compound, system, method, remark, result
"thermal ABC-type ALD of CoSi (A = Co(CH2CHCH2)(CO)3, B = SiHCl3, C = H2) on Co/Si-terminated CoSi(100)", "doses: 10 Pa for 2 s then 100 Pa for 10 s then 100 Pa for 10 s, with 5 s purges", a mean-field microkinetic model on rev-vdW-DF2 (worse than guessing on published processes), "this model missed its lab check; growth from the precursor alone may be false; the model has no sink for the precursor's carbon, so any that stays limits growth; some by-products' volatility is assumed; whether it grows is reversed if a metal atom can join or leave the film with one halogen; self-limited growth, with solid SiO2 favoured; not yet steady", net areal density of Co atoms added per cycle at 100 °C 0.19 atoms/nm²; net areal density of Si atoms added per cycle at 100 °C 0.18 atoms/nm²
"thermal ALD of CoSi2 on Si-terminated CoSi2(111) from Co(tmeda)Cl2, then SiH3CH3", "doses: 10 Pa for 2 s then 100 Pa for 10 s, with 5 s purges, tmeda: tetramethylethylenediamine", a mean-field microkinetic model on RPBE//rev-vdW-DF2 (worse than guessing on published processes), "this model missed its lab check; growth from the precursor alone may be false; the precursor already loosens a ligand as it lands; the model has no sink for the precursor's carbon, so any that stays limits growth; some by-products' volatility is assumed; saturation is unsure, as dense layers rebuild the surface; no growth of CoSi2; that may be false, as this functional puts deposition too far uphill; not yet steady", net areal density of Co atoms added per cycle at 400 °C 0.00 atoms/nm²; net areal density of Si atoms added per cycle at 400 °C 0.0066 atoms/nm²